1. clean Cu(100) single-crystal surface, ordered monolayer of the thiol C6H6S (R-SH → RS* + ½ H2, R = phenyl), 5.26 molecules per square nanometre, with 2 in the computational cell: r²SCAN+rVV10 on rev-vdW-DF2 geometries (remark: not checked against measurements; without the metal adatoms that real thiolates bind) energy of reaction per attached molecule starting from the unfunctionalised substrate and the gas (negative if downhill) -2.03 eV
2. hydroxylated α-Al2O3(0001), with 15.3 bridging OH per nm², ordered monolayer of the silanetriol C12H28O3Si (O-H* + R-Si(OH)3 → O-Si(OH)2R* + H2O, R = dodecyl), 5.11 molecules per nm², 1 per cell: BEEF-vdW on rev-vdW-DF2 geometries (remark: not checked against measurements; the silanes aren't cross-linked) energy of reaction per attached molecule starting from the unfunctionalised substrate and the gas (negative if downhill) -0.30 eV